First-principles data

According to r2SCAN and r2SCAN+rVV10, defect chalcopyrite Ga2MgSe4 has a static permittivity of 8.7.
At the HSE06 with spin–orbit coupling level, electrons in Be2(BO3)(OH)·H2O (space group P1) shows a Seebeck coefficient at 900 K (doping 1e+18 per cm³) of -557 μV/K, a Seebeck coefficient at 900 K (doping 1e+19 per cm³) of -360 μV/K and a Seebeck coefficient at 900 K (doping 1e+20 per cm³) of -175 μV/K.